Computed values

MVS predicts that BiSnTi4N2 (P-6m2) has a density of states within about 0.4 eV of the Fermi level of 0.566 states/eV per atom.
PBEsol gives Fe10SnPb (C2/m) a volume of 12.5 Å³ per atom.
PBEsol gives the neutral point defect V(N) (site 1 of 3) in WCa2SrN4 (Pmn2_1) (simulation box of 32 atoms) a calculated widest gap near the Fermi level of 1.547 eV and a calculated gap between filled and empty levels of 0.351 eV.
HISS+SOC gives a 2D form of PbAt2 (P6_3mc) (N = 4 layers) a calculated band gap of 0.94 eV.
PET-OMat-S (machine-learned potential) predicts that K7RbH2Cl2Br4 (Cm) has a bulk modulus of 13 GPa.
rev-vdW-DF2 gives Pb substituting for Al (11-fold site) in δ-Al3Ni2 (P-3m1) (1 in 18) a density of states within about 0.4 eV of the Fermi level of 0.275 states/eV per atom.
PBEsol+D3(BJ) gives Sr6SiGeN6 (R3) (remark: doubtful: it includes the strain energy of another functional's geometry) an energy of mixing from Sr3GeN3 and Sr3SiN3 in the R-3 structure of -6.018 meV/atom.
HSE06 predicts that Ta2TiNi3Al18 (C2) has a volume of 15.0 Å³ per atom.
r2SCAN predicts that a HfO2(010) slab (C2/m) (film thickness 11.8 Å) has an electron affinity of 2.25 eV. Experiment gives HfO2 (phase not stated) an electron affinity of 2.5 eV.
WC gives TiHf4CN4 (I4/m) a density of states within about 0.4 eV of the Fermi level of 0.312 states/eV per atom.
LDA predicts that TiSiC2 (P3m1) has a calculated smallest direct gap of 1.000 eV.
PBEsol predicts that the (001) surface of HfSn2SiO8 (Immm) (10.0 Å film) has a surface energy of 1.13 J/m².
r2SCAN gives the neutral point defect V(Ta) in Pd6TaHf (P6_3/mmc) (48-atom supercell, elemental reference states) a defect formation energy of 1.18 eV.
r2SCAN predicts that the neutral point defect V(Sb) in Pd3PtSb (C2/m) (simulation box of 30 atoms) has a density of states within about 0.4 eV of the Fermi level of 0.732 states/eV per atom.
r2SCAN+rVV10 predicts that a sheet of CaTlI3 (P21/m) (3 layers) has a mean electron mass of 0.96 electron masses.
PBEsol+DMFT predicts that the point defect Na(Ba) in RuLaBa2O6 (R-3) (substitution level 1/6) (remark: not the ground state) has a largest lasting moment of a d shell in the paramagnet of 2.321 μB and a largest instantaneous moment of a d shell of 2.655 μB.
HSE06 predicts that Cu2K2Cs8O4TeS (I4/mmm) has an energy of mixing from Cs4KCuO2Te and Cs4KCuO2S in the P4/mmm structure of -0.587 meV/atom.
r2SCAN predicts that the neutral point defect V(Cd) (site 1 of 2) in Zn3Hg2Cd2Te7 (Cm) (42-atom supercell, elemental reference states) has a defect formation energy of 2.40 eV.
MS-B86bl gives Zn2Mg2HgSeTe4 (Cm) (remark: doubtful: it includes the strain energy of another functional's geometry) an energy of formation of -0.60 eV per atom.
HSE06 gives a CaSr3Ba3(0001) slab (P6_3/m) (film thickness 10.3 Å) a calculated band gap of 0.00 eV.
PBEsol predicts that NiPt2CoFe2 (P4mm) has an elastic constant C13 of 173.9 GPa, an elastic constant C33 of 313.4 GPa, an elastic constant C44 of 135.2 GPa, a largest spin moment on one atom of 2.853 μB, a Poisson's ratio (Hill average) of 0.294 and a longitudinal speed of sound in a polycrystal of 5.242 km/s.
HSE06+D3(BJ) gives the neutral point defect V(Se) (site 3 of 6) in GaIn7Se6S2 (P1) (simulation box of 32 atoms) a calculated widest gap near the Fermi level of 0.934 eV and a calculated gap between filled and empty levels of 0.934 eV.
r2SCAN+SOC predicts that a neutral Pd vacancy in Pt4Pd4Bi (I4/mmm) (27-atom cell, from the pure elements) (remark: doubtful: it includes the strain energy of another functional's geometry) has a defect formation energy of 0.76 eV.
r2SCAN gives Br substituting for P in zinc-blende AlP (F-43m) (12.5% Br) a lattice constant a of 5.551 Å, a mean distance from the doped site to its 4 nearest neighbours of 2.979 Å and a change in volume per atom of 3.987 %.
r2SCAN gives the point defect Mg(Zn) in PtZnSr3O6 (R-3c) (substitution level 1/4) a substitution energy of -2.73 eV.
HISS predicts that TaW2Nb (Immm) has a density of states within about 0.4 eV of the Fermi level of 0.636 states/eV per atom.
MS0 predicts that ZrMnCu2S4 (Fmm2) has a largest spin moment on one atom of 4.219 μB.
PBEsol predicts that LiFeSi2O6 (C2/c) (remark: not the ground state) has a calculated widest gap near the Fermi level of 0.867 eV and a calculated gap between filled and empty levels of 0.867 eV.
HSE06 gives the point defect P(O) in ScOF (Pnma) (substitution level 1/16) a substitution energy of 8.83 eV.
r2SCAN+D3(BJ) predicts that Sn2SiGeS4Se4 (P1) has an energy of mixing from SnGeS2Se2 and SnSiS2Se2 in the Cm structure of -0.158 meV/atom.
HSE06 predicts that the point defect Pt(Ni) in Ni2PdGe4 (R-3m) (substitution level 1/8) has a density of states within about 0.4 eV of the Fermi level of 0.270 states/eV per atom.
TASK predicts that a sheet of Bi4Sb2S2Te7 (P1) (1 layer) (remark: doubtful) has an ionization potential of 5.64 eV.